YRu₄Sn₆ (No. 121), (101) slab, terminated by a half-occupied layer of Sn, with YSn beneath and, on the other side, terminated by a half-occupied layer of Sn, with Ru beneath by r2SCAN -> mean surface energy 1.53 J/m², mean tensile surface stress averaged over directions 0.5 N/m